Q: What does PET-MAD-S 1.6 (machine-learned potential) give for SiTiZr (Pma2) (2 + 2 superlattice)?
A: The formation energy is -0.6 eV per atom.

Task: estimate the rev-vdW-DF2 result for Hf2S7SnTeZr (Pm) (2 + 2 superlattice).
Answer: formation energy -1.3 eV per atom

Task: estimate the RPA@r²SCAN result for BaO3Ta (Pm-3m).
Answer: formation energy -3.1 eV per atom

Task: estimate the DFT-PBEsol result for BaBi2EuSr (P2/m) (1 + 1 superlattice).
Answer: formation energy -0.9 eV per atom